Calculated properties

Calculations on InGa2Al2Sb5 in Imm2 with DFT (r2SCAN) yield an atomic volume of 30.3 Å³/atom.
Calculations on Ca4Cu3AuGa2 in Cm with MS0 yield an atomic volume of 21.3 Å³/atom.
Calculations on RbKTe5 in Cm with DFT (r2SCAN) yield an atomic volume of 39.2 Å³/atom.
Calculations on VIr5 in P4/mmm with TM yield an atomic volume of 13.9 Å³/atom.